Simulation summary

DFT (PBEsol) gives ordered CrP₀.₅As₀.₅ (Pmn2₁, No. 31) a near-Fermi-level density of states (DOS, window half-width ≈ 0.2 eV) of 1.061 states/eV per atom, a degree of spin polarisation around E_F of 11.30 % and a max. atomic spin moment m_s of 0.349 μ_B.